Computed values

| Formula | Space group | Functional | Net magnetic moment [μB per atom] |
|---|---|---|---|
| CsPa₃O₂N₄ | P2₁/m | r²SCAN+rVV10 | 0.00 |